With r2SCAN+rVV10, we obtain for the band of the bend of OH bonded to Si (mixed with the symmetric Si-O stretch of OH bonded to Si; the 3rd highest in wavenumber of 3 such; one mode per cell) at the reacting site after the step Si-O-H* + HfCl4 → Si-O-HfCl3* + HCl (earlier: SiCl4 binds at O-H and loses Cl as HCl, then H2O replaces the grafted group's Cl with OH, releasing HCl (three times)) on hydroxylated (101) face of α-cristobalite SiO2 with 4.9 OH nm⁻² present as single silanols (cell covering 1.6 square nanometres) (remark: the product may have lower forms) a portion of the band attributable to the stated motion of 69 %. Calculations on the band of the rock of CH3 bonded to Si (mixed with the antisymmetric Si-C stretch of CH3 bonded to Si; the 2nd highest in wavenumber of 3 such; 2 modes per cell) at the reacting site after the step N-H* + SiMe3(NMe2) → N-SiMe3* + HNMe2 on (10-10) surface of β-Si3N4 bearing 4.5 NH2 and 4.5 NH per square nanometer (cell covering 1.3 square nanometres) with r2SCAN+rVV10 (remark: the product may have lower forms) yield a portion of the band attributable to the stated motion of 53 %.